First-principles data

| crystal | symmetry | method | result |
|---|---|---|---|
| MgAlGaSnAs4 | I-4 | MACE-MPA-0 (machine-learned potential) | mean atomic volume 26.0 A^3/atom |
| Nb4MoSi | Cmmm | HSE06 hybrid DFT | electronic density of states near the Fermi level (within about 0.4 eV) 0.505 states/eV per atom; ω_max(Γ) of the simulation cell 330.4 cm-1; energy of mixing ΔE_mix (reference states: Nb5Si and Mo5Si, both in space group Cmmm) -17.40 meV atom⁻¹ |